Simulation summary

1. HfZrSe3Te (P3m1), -1.5% uniaxial strain along [1-100]: PBEsol mean density of states in a window of roughly ±0.2 eV centred on E_F 0.195 states/eV per atom
2. GaPtBa (P4/nmm): optB88-vdW mean density of states in a window of roughly ±0.2 eV centred on E_F 0.740 states/eV per atom
3. Ga2ZnLu (P4/mmm): r²SCAN mean density of states in a window of roughly ±0.2 eV centred on E_F 0.245 states/eV per atom, ⟨v_F⟩ 9.956 10⁵ m/s, directionally averaged bare plasma frequency 6.184 eV, intraband plasma frequency ω_p (E ∥ ab) 6.085 eV, intraband plasma frequency ω_p (E ∥ c) 6.378 eV, ⟨ρλ⟩ (orientational average) 13.58 10⁻¹⁶ Ω m²
4. TiZr2HfN2 (Pm): vdW-DF-cx mean density of states in a window of roughly ±0.2 eV centred on E_F 0.489 states/eV per atom